crystal & symmetry & functional & mean distance between the lanthanum site and the 6 closest atoms [Å] \\
\hline
Y2LaScS6 & C2/m & GGA-PBEsol & 2.824 \\